Computed values

Calculations on In2AsSb (P3m1) (ε_[0001] = +1.5%, uniaxial) with PBE yield an a-axis length of 4.497 Å, a lattice parameter c of 7.534 Å, a density of 5.365 g/cm³, a mean nearest-neighbor separation of 2.737 Å, a shortest As–X distance (X in the first shell) of 2.700 Å and a first-shell As bond distance (max.) of 2.734 Å.